| Crystal | Symmetry | Method | Energy of formation [eV per atom] |
|---|---|---|---|
| V<sub>6</sub>Mo<sub>3</sub>Ti<sub>2</sub>Cr | Immm | HSE06 | 0.1 |
| Ir<sub>2</sub>CuPt | Fm-3m | LDA | 0.4 |
| TaMn4Pt | F-43m | RPA@r²SCAN | -0.2 |
| Zr<sub>2</sub>GaSi<sub>2</sub> | C2/c | PBEsol | -0.8 |
| Cu2GaZn3 | P-4m2 | HSE06 | 0.0 |
| AgAuCuSbSe<sub>4</sub> | P222 | r2SCAN | 0.1 |
| PbSi<sub>3</sub>CGe<sub>3</sub> | R3m | r2SCAN | 0.3 |
| PbAgO<sub>2</sub> | P4/mmm | r2SCAN | -0.6 |
| Ca<sub>2</sub>LaAlN | P4/mmm | PBEsol | -0.7 |
| Zr<sub>3</sub>MoSi<sub>2</sub> | Fmm2 | r²SCAN+SOC | -0.7 |
| Ru2Ni2GeSi | P4mm | r2SCAN | -0.3 |
| Cu<sub>2</sub>B<sub>2</sub>S<sub>3</sub>Se | C2 | PET-OMat-S (machine-learned potential) | -0.3 |